Crystal & System & Method & Remark & QCC C_Q for In-115 [MHz] & Electric field gradient asymmetry parameter \\
\hline
low-density amorphous InGaZnO$_{4}$ (5.53 g/cm³) & In atom (neighbours O at 2.05, 2.07, 2.13, 2.13 and 2.17 Å; nearest metal Ga at 2.94 Å; 2.67 Å from the defect) at interstitial H (charge +1; as a hydroxyl; nearest metals In at 2.6 Å, In at 2.7 Å, Zn at 2.8 Å, Zn at 3.0 Å and In at 3.1 Å) & r²SCAN & such values missed their lab check, which had only other elements; a learned potential made the glass & 221 & 0.29 \\